Computed values

MACE-MPA-0 (machine-learned potential) gives NbW2Mo2C5 (No. 156) a lowest optical phonon at the zone centre (negative if imaginary) of 68.60 cm⁻¹.